compound  symmetry  system  functional  calculated VBM–CBM gap [eV]
K5Br4I  C2/m  on the lattice of Tl5Br4I  DD-PBE0  6.5